Calculated properties

According to r2SCAN, the (010) surface of Ti3InN (space group C2/m) (8.3 Å film) has a calculated band gap of 0.00 eV.